First-principles data

[PBEsol+SOC] CrPd3 in I4/mmm, tetragonal: density of states within about 0.2 eV of the Fermi level = 1.320 states/eV per atom, largest spin moment on one atom = 2.729 μB, largest orbital moment on one atom, in size = 0.033 μB
[HSE06] NbCu2Al in P63/mmc, hexagonal: density of states within about 0.2 eV of the Fermi level = 0.196 states/eV per atom
[SCAN] La2Cr2C3 in C2/m, monoclinic: density of states within about 0.2 eV of the Fermi level = 0.622 states/eV per atom
[r2SCAN] FeTi2Ga2 in P4/mbm, tetragonal, biaxially strained by +3% in the (001) plane: density of states within about 0.2 eV of the Fermi level = 0.669 states/eV per atom, spin polarisation near the Fermi level = 8.62 %, largest spin moment on one atom = 2.828 μB
[v2-sregTM] Hf2ZrO in Cc, monoclinic, biaxially strained by -0.5% in the (001) plane: density of states within about 0.2 eV of the Fermi level = 0.333 states/eV per atom
[LDA] TiNiCo2 in P4/mmm, tetragonal, pressurized to 7.5 GPa: density of states within about 0.2 eV of the Fermi level = 1.205 states/eV per atom, mean Fermi velocity = 2.196 10⁵ m/s, spin polarisation near the Fermi level = -4.61 %, largest spin moment on one atom = 0.388 μB
[SOGGA] Hg5S2Se2Te in C2/m, monoclinic: density of states within about 0.2 eV of the Fermi level = 0.359 states/eV per atom
[WC] HfTiP in P-62m, +1% uniaxial strain along [11-20], other dimensions held: density of states within about 0.2 eV of the Fermi level = 0.928 states/eV per atom